First-principles data

Calculations on tetragonal ordered K<sub>0.5</sub>Rb<sub>0.5</sub>CuC<sub>2</sub> in P4/mmm (periodic 1/1 multilayer) with HSE06 yield a hole mass (harmonic mean over directions) of 1.040 m_e.